DFT results

monoclinic AsS₂ (space group No. 5), 2D sheet, 2 monolayers by HSE06+D3 -> cleavage energy 0.20 J/m2
Li2PdBr6 (space group P-31m), sheet, 1 layer by LDA -> cleavage energy 0.10 J/m2
monoclinic Pt₂S₃Se (space group No. 8), 2D sheet, 1-layer by r2SCAN+D3(BJ) -> cleavage energy 0.43 J/m2
monoclinic ScSb₅Se₆Te₃ (space group No. 8), 2D sheet, 1-layer by rVV10 -> cleavage energy 0.43 J/m2
TiP2O6F2 (space group P-3), sheet, 1 layer by rVV10 -> cleavage energy 0.24 J/m2
orthorhombic TiCl₂ (titanium(II) chloride) (space group No. 42), 2D sheet, 1-layer by rev-vdW-DF2 -> cleavage energy 0.27 J/m2
monoclinic MgBrAt (space group No. 12), 2D sheet, 1-layer by PET-MAD-S 1.6+D3(BJ) (machine-learned potential) -> cleavage energy 0.18 J/m2
monoclinic InGeS₃ (space group No. 12), 2D sheet, 2 monolayers by r2SCAN+D3(BJ)-ATM -> cleavage energy 0.24 J/m2
tetragonal HfTe (space group No. 129), 2D sheet, 3 monolayers by rVV10 -> cleavage energy 0.61 J/m2
monoclinic Hf₂ZrTiSe₈ (space group No. 10), 2D sheet, 1-layer by r2SCAN+D3(BJ) -> cleavage energy 0.36 J/m2
orthorhombic Sb₃AsS₆ (space group No. 26), 2D sheet, 1-layer by rVV10 -> cleavage energy 0.54 J/m2
rhombohedral Zr₂PS₂ (space group No. 166), 2D sheet, 1-layer by BEEF-vdW -> cleavage energy 0.24 J/m2
triclinic PdSe₆I₂ (space group No. 2), 2D sheet, 3 monolayers by PET-OMat-S+D3(BJ) (machine-learned potential) -> cleavage energy 0.47 J/m2
PdSnSe4 (space group C2/m), sheet, 2 layers by r2SCAN+D3(BJ) -> cleavage energy 0.44 J/m2
monoclinic SbVS₄ (space group No. 10), 2D sheet, 2 monolayers by r2SCAN+D3(BJ) -> cleavage energy 0.34 J/m2
HfTiS2Se2 (space group C2/m), sheet, 2 layers by r2SCAN+D3(BJ) -> cleavage energy 0.39 J/m2
monoclinic TiSn₃S₂Se₆ (space group No. 8), 2D sheet, 2 monolayers by HSE06+D3 -> cleavage energy 0.23 J/m2
ScPS4 (space group P-1), sheet, 2 layers by r2SCAN+D3(BJ) -> cleavage energy 0.29 J/m2
monoclinic MnAsSe₄ (space group No. 12), 2D sheet, 2 monolayers by LDA -> cleavage energy 0.27 J/m2
trigonal InGaSe₂ (space group No. 156), 2D sheet, 1-layer by PET-OMAD-S+D3(BJ) (machine-learned potential) -> cleavage energy 0.49 J/m2
Hf4S5SeTe2 (space group Pm), sheet, 1 layer by r2SCAN+D3(BJ) -> cleavage energy 0.29 J/m2
monoclinic CaCdI₄ (space group No. 12), 2D sheet, 2 monolayers by rVV10 -> cleavage energy 0.26 J/m2
trigonal LaH₂I (space group No. 164), 2D sheet, 1-layer by HSE06+D3 -> cleavage energy 0.17 J/m2
rhombohedral Hf₂TaSe₆ (space group No. 148), 2D sheet, 3 monolayers by rVV10 -> cleavage energy 0.45 J/m2
rhombohedral Hf₃SSe₂Te₃ (space group No. 146), 2D sheet, 1-layer by r2SCAN+D3(BJ) -> cleavage energy 0.33 J/m2
ZrSnTe4 (space group P2/m), sheet, 2 layers by r2SCAN+D3(BJ)-ATM -> cleavage energy 0.26 J/m2
ZnTe (space group R-3m), sheet, 2 layers by LDA -> cleavage energy 0.25 J/m2
rhombohedral Pt₃PdS₈ (space group No. 166), 2D sheet, 2 monolayers by HSE06+D3 -> cleavage energy 0.31 J/m2
rhombohedral Cu₂TeCl₆ (space group No. 148), 2D sheet, 2 monolayers by rev-vdW-DF2 -> cleavage energy 0.24 J/m2
Zr2SSe3 (space group Pmn21), sheet, 2 layers by rVV10 -> cleavage energy 0.38 J/m2
monoclinic CuF₃ (copper trifluoride) (space group No. 12), 2D sheet, 2 monolayers by SevenNet-0+D3(BJ) (machine-learned potential) -> cleavage energy 0.10 J/m2
monoclinic CaBiBS₄ (space group No. 12), 2D sheet, 2 monolayers by r2SCAN+D3(BJ) -> cleavage energy 0.40 J/m2